Simulation summary

We ran HSE06 hybrid DFT on Mg on Si's site next to Sc on Si's site in 4H-SiC (P63mc) (4H polytype, charge 0, spin 3/2, on the hexagonal site of Si and the quasi-cubic site of Si, about Cs symmetry, nucleus: Si with 4 C at 1.82 to 1.88 Å, 3.95 Å from the atom with the most spin, mean of 2 alike) (remark: the ground state is unsure) and found that its Voronoi spin population of the atom is 0.005 electrons, its spin-up minus spin-down s occupation in the atom's PAW sphere is -0.003 electrons, its integrated p spin density inside the atomic PAW sphere is -0.003 electrons and its N$_d$↑ − N$_d$↓ in the atom's PAW sphere is 0.009 electrons.
When a Ga–Zn defect pair (Ga$_\text{As}$–Zn$_\text{Ga}$) in gallium arsenide (GaAs) (charge 0, spin 1/2, about Cs symmetry, nucleus: As with 4 Ga at 2.45 to 2.46 Å, 8.03 Å from the atom with the most spin, mean of 2 alike) is calculated with DD-PBE0 on HSE06 geometries (remark: probably depends on the cell's size), the Voronoi spin population of the atom is 0.022 electrons.
We ran DD-PBE0 on HSE06 geometries on an Y–Y defect pair (Y$_\text{Hf}$–Y$_\text{Hf}$) in baddeleyite-type hafnium oxide (charge -1, spin 1/2, about C1 symmetry, nucleus: Y with 7 O at 2.17 to 2.34 Å, part of the defect, 2.33 Å from the atom with the most spin) (remark: a lower, rearranged state exists) and found that its Voronoi spin population of the atom is -0.005 electrons.
We ran r2SCAN on HSE06 geometries on Pt on Si's site next to Se on Si's site in diamond cubic Si (Fd-3m) (charge +1, spin 1/2, about C1 symmetry, nucleus: Se with 3 Si at 2.43 Å and 1 Pt at 2.52 Å, part of the defect, 2.52 Å from the atom with the most spin) (remark: sensitive to the k-mesh) and found that its Voronoi spin population of the atom is 0.014 electrons.
When Rh on the Hf site (Rh$_\text{Hf}$) in HZO (HfZrO$_4$) (#7) (polar orthorhombic phase, Hf and Zr in alternate (001) planes, charge 0, spin 1/2, about C1 symmetry, nucleus: Zr with 7 O at 2.08 to 2.30 Å, 3.65 Å from the atom with the most spin) is calculated with HSE06 hybrid DFT, the Voronoi spin population of the atom is 0.003 electrons, the spin-up minus spin-down s occupation in the atom's PAW sphere is 0.001 electrons, the integrated p spin density inside the atomic PAW sphere is 0.001 electrons and the N$_d$↑ − N$_d$↓ in the atom's PAW sphere is 0.001 electrons.
We ran DD-PBE0 on HSE06 geometries on an Y–O defect pair (Y$_\text{La}$–O$_\text{i}$) in hexagonal lanthanum oxide (#164) (charge -1, spin 1/2, about Cs symmetry, nucleus: La with 7 O at 2.38 to 2.84 Å, 3.55 Å from the atom with the most spin, mean of 2 alike) (remark: this charge is never the stable one) and found that its Voronoi spin population of the atom is -0.003 electrons.